{"compound": "rhombohedral RbSmS2", "space_group": "R-3m", "system": "temp. 600 K", "method": "r²SCAN+rVV10", "median phonon MFP for thermal transport [nm]": 12, "thermal-conductivity-weighted median phonon group velocity [km s⁻¹]": 2.1, "thermal-conductivity-weighted median phonon lifetime [ps]": 5.5}
{"compound": "ZrNF", "space_group": "P21/c", "system": "at 600 K", "method": "DFT-r2SCAN", "cubic anharmonic force as a percentage of the harmonic force at classical thermal displacements": 17, "four-phonon percentage of the total scattering rate of heat-carrying phonons": 12, "tunnelling contribution as a percentage of thermal conductivity": 18}
{"compound": "monoclinic GdWO4Cl", "space_group": "C2/m", "system": "temp. 300 K", "method": "DFT-r2SCAN", "κ_ph [W/m·K]": 1.7, "lattice thermal conductivity without isotope scattering [W/m·K]": 1.7, "lattice thermal conductivity including grain-boundary scattering (100 nm grains) [W/m·K]": 1.4, "lattice thermal diffusivity (D_lat) [mm²/s]": 0.93, "isochoric volumetric heat capacity [MJ/(m³ K)]": 1.83, "C_v-weighted anharmonic phonon linewidth as % of frequency": 4.4}
{"compound": "Tb2Sn2O7", "space_group": "Fd-3m", "system": "at 300 K", "method": "DFT-r2SCAN", "phonon frequency at 50% of cumulative κ_lat (grain size 100 nm) [cm-1]": 68, "phonon frequency at 90% of cumulative κ_lat (grain size 100 nm) [cm-1]": 261}
{"compound": "monoclinic ZrCl4", "space_group": "P2/c", "method": "r²SCAN+rVV10", "average on-site harmonic force constant for zirconium [N/m]": 267, "average on-site harmonic force constant for chlorine [N/m]": 91}
{"compound": "orthorhombic CsSmSiS4", "space_group": "P212121", "system": "temp. 300 K", "method": "r²SCAN+rVV10", "κ_ph [W/m·K]": 1.0, "lattice thermal conductivity without isotope scattering [W/m·K]": 1.0, "lattice thermal conductivity including grain-boundary scattering (100 nm grains) [W/m·K]": 0.82, "lattice thermal diffusivity (D_lat) [mm²/s]": 0.74, "isochoric volumetric heat capacity [MJ/(m³ K)]": 1.36, "C_v-weighted anharmonic phonon linewidth as % of frequency": 2.0}
{"compound": "orthorhombic Co3VSe2S2", "space_group": "Cmm2", "method": "DFT-HSE06", "ion-clamped dielectric constant": 13.3, "optical refractive index": 3.65, "optical anisotropy Δn": 0.994, "below-gap reflectance": 0.325, "electronic polarizability [Å³ per formula unit]": 30.1}
{"compound": "monoclinic MgWO4", "space_group": "C2/c", "method": "r²SCAN+rVV10", "Mg-projected mean phonon frequency [cm-1]": 304, "W-projected mean phonon frequency [cm-1]": 199, "O-projected mean phonon frequency [cm-1]": 488}
{"compound": "rhombohedral CoGeF6", "space_group": "R-3", "method": "r²SCAN+U", "specific isochoric heat capacity c_v at T = 298 K [J/(g K)]": 0.651}
{"compound": "hexagonal RbGa3(SeO3)2F6", "space_group": "P63mc", "method": "DFT-r2SCAN", "per-axis rms displacement of Rb atoms from equilibrium at 0 K [Å]": 0.067, "per-axis rms displacement of Ga atoms from equilibrium at 0 K [Å]": 0.039, "per-axis rms displacement of Se atoms from equilibrium at 0 K [Å]": 0.039, "per-axis rms displacement of O atoms from equilibrium at 0 K [Å]": 0.062, "per-axis rms displacement of F atoms from equilibrium at 0 K [Å]": 0.063}
{"compound": "trigonal Ca3P6O6N8", "space_group": "P-3", "system": "conduction electrons", "method": "r²SCAN+SOC", "Seebeck coefficient (1e+18 cm⁻³ doping, 600 K) [μV K⁻¹]": -617, "Seebeck coefficient (1e+19 cm⁻³ doping, 600 K) [μV K⁻¹]": -421, "Seebeck coefficient (1e+20 cm⁻³ doping, 600 K) [μV K⁻¹]": -238, "Seebeck coefficient (1e+21 cm⁻³ doping, 600 K) [μV K⁻¹]": -105}
{"compound": "tetragonal AgInSnTe4", "space_group": "I-4", "system": "temp. 600 K", "method": "r²SCAN+rVV10", "phonon thermal conductivity along the a axis [W/m·K]": 0.94, "κ_lat (b axis) [W/m·K]": 0.94, "κ_lat (c axis) [W/m·K]": 0.88}
{"compound": "orthorhombic KBePO4", "space_group": "Pna21", "method": "DFT-r2SCAN", "heat of formation [eV atom⁻¹]": -2.70}
{"compound": "orthorhombic Al2Te2Se", "space_group": "Imm2", "method": "DFT-HSE06", "ion-clamped dielectric constant": 6.35, "optical refractive index": 2.52, "optical anisotropy Δn": 0.080, "below-gap reflectance": 0.187, "electronic polarizability [Å³ per formula unit]": 22.8}
{"compound": "PdAu2O4", "space_group": "P4/ncc", "system": "at 300 K", "method": "DFT-r2SCAN", "wavenumber below which vibrational modes carry 50% of the heat current [cm-1]": 66, "wavenumber below which vibrational modes carry 90% of the heat current [cm-1]": 148}
{"compound": "orthorhombic ordered Ba0.5Sr0.5Ga2O4", "space_group": "Imm2", "system": "conduction electrons", "method": "r²SCAN+SOC", "Seebeck coefficient (1e+18 cm⁻³ doping, 600 K) [μV K⁻¹]": -457, "Seebeck coefficient (1e+19 cm⁻³ doping, 600 K) [μV K⁻¹]": -263, "Seebeck coefficient (1e+20 cm⁻³ doping, 600 K) [μV K⁻¹]": -100}
{"compound": "orthorhombic ZnInON", "space_group": "Pmc21", "method": "DFT-r2SCAN", "highest lattice vibrational frequency [cm-1]": 678, "maximum ω_LO(Γ) [cm-1]": 668, "phonon band center [cm-1]": 315, "Debye temperature Θ_D based on the mean phonon frequency ⟨ω⟩ [K]": 605, "widest phononic band gap [cm-1]": 15, "zero-point vibrational energy [meV atom⁻¹]": 58.7}
{"compound": "wadeite (K2ZrSi3O9)", "system": "conduction electrons", "method": "HSE06+SOC", "Seebeck coefficient (1e+18 cm⁻³ doping, 600 K) [μV K⁻¹]": -515, "Seebeck coefficient (1e+19 cm⁻³ doping, 600 K) [μV K⁻¹]": -319, "Seebeck coefficient (1e+20 cm⁻³ doping, 600 K) [μV K⁻¹]": -148, "Seebeck coefficient (1e+21 cm⁻³ doping, 600 K) [μV K⁻¹]": -87}
{"compound": "hexagonal W2MoTe2Se4", "space_group": "P-6m2", "method": "r²SCAN+rVV10", "cell volume per atom [Å³ per atom]": 22.9}
{"compound": "cubic ordered Cd0.125Zn0.875Se", "space_group": "F-43m", "method": "DFT-r2SCAN", "highest LO frequency of the IR-active modes [cm-1]": 243}
{"compound": "monoclinic Sr2Ru3O8", "space_group": "C2/m", "method": "r²SCAN and HSE06", "ion-clamped dielectric constant": 5.21, "ionic part of the relative permittivity": 7.15, "optical refractive index": 2.28, "optical anisotropy Δn": 0.643, "below-gap reflectance": 0.153, "electronic polarizability [Å³ per formula unit]": 25.1}
{"compound": "CaZrO3", "space_group": "Cmcm", "system": "holes", "method": "r²SCAN+SOC", "Seebeck coefficient (1e+18 cm⁻³ doping, 300 K) [μV K⁻¹]": 697, "Seebeck coefficient (1e+19 cm⁻³ doping, 300 K) [μV K⁻¹]": 499, "Seebeck coefficient (1e+20 cm⁻³ doping, 300 K) [μV K⁻¹]": 310, "Seebeck coefficient (1e+21 cm⁻³ doping, 300 K) [μV K⁻¹]": 160}
{"compound": "FePdPt2O6", "space_group": "Cmmm", "method": "r²SCAN+U", "remark": "without LO-TO splitting", "highest phonon wavenumber at q = 0 (without LO–TO splitting) [cm-1]": 720}
{"compound": "monoclinic MnV2O6", "space_group": "C2/c", "system": "temp. 300 K", "method": "r²SCAN+U", "median phonon MFP for thermal transport [nm]": 6.2, "thermal-conductivity-weighted median phonon group velocity [km s⁻¹]": 2.5, "thermal-conductivity-weighted median phonon lifetime [ps]": 3.1}
{"compound": "trigonal YCuZnAs2", "space_group": "P3m1", "method": "DFT-r2SCAN", "remark": "signs depend on the cell's orientation", "piezoelectric stress constant (e15) [C/m²]": 0.42, "piezoelectric stress constant (e22) [C/m²]": -0.17, "piezoelectric stress constant (e31) [C/m²]": -0.04, "piezoelectric stress constant (e33) [C/m²]": -0.06}
{"compound": "orthorhombic RhSbS", "space_group": "Pca21", "method": "DFT-r2SCAN", "vibrational Helmholtz free energy at 50 K [meV atom⁻¹]": 40, "vibrational Helmholtz free energy at 100 K [meV atom⁻¹]": 37, "vibrational Helmholtz free energy at 200 K [meV atom⁻¹]": 24, "vibrational Helmholtz free energy at 298 K [meV atom⁻¹]": 0.0, "vibrational Helmholtz free energy at 600 K [meV atom⁻¹]": -115, "vibrational Helmholtz free energy at 1000 K [meV atom⁻¹]": -325}
{"compound": "LaAgTeS", "space_group": "R-3m", "system": "electrons", "method": "r²SCAN+SOC", "Seebeck coefficient (1e+18 cm⁻³ doping, 900 K) [μV K⁻¹]": -711, "Seebeck coefficient (1e+19 cm⁻³ doping, 900 K) [μV K⁻¹]": -513, "Seebeck coefficient (1e+20 cm⁻³ doping, 900 K) [μV K⁻¹]": -316, "Seebeck coefficient (1e+21 cm⁻³ doping, 900 K) [μV K⁻¹]": -129}
{"compound": "monoclinic Ba3Y2Cu2PtO10", "space_group": "C2/m", "system": "temp. 300 K", "method": "DFT-r2SCAN", "phonon thermal conductivity along the a axis [W/m·K]": 3.5, "κ_lat (b axis) [W/m·K]": 4.0, "κ_lat (c axis) [W/m·K]": 3.9}
{"compound": "tetragonal Ti2Bi", "space_group": "I4/mmm", "method": "DFT-r2SCAN", "Ti-projected mean phonon frequency [cm-1]": 186, "Bi-projected mean phonon frequency [cm-1]": 89}
{"compound": "monoclinic Na3In(PO4)2", "space_group": "C2/m", "system": "conduction electrons", "method": "r²SCAN+SOC", "peak τ-scaled power factor σS²/τ at room temperature [×10¹⁰ W/(m K² s)]": 3.0, "peak τ-scaled power factor σS²/τ at 600 K [×10¹⁰ W/(m K² s)]": 8.3, "peak τ-scaled power factor σS²/τ at 900 K [×10¹⁰ W/(m K² s)]": 15}
{"compound": "monoclinic Ba2SrIrO6", "space_group": "C2/m", "system": "temp. 300 K", "method": "DFT-r2SCAN", "cubic anharmonic force as a percentage of the harmonic force at classical thermal displacements": 16, "four-phonon percentage of the total scattering rate of heat-carrying phonons": 25, "tunnelling contribution as a percentage of thermal conductivity": 24}
{"compound": "tetragonal PtSnO4", "space_group": "I41md", "method": "DFT-r2SCAN", "ion-clamped dielectric constant": 6.49, "ionic part of the relative permittivity": 5.34, "optical refractive index": 2.55, "optical anisotropy Δn": 0.121, "below-gap reflectance": 0.190, "electronic polarizability [Å³ per formula unit]": 10.6}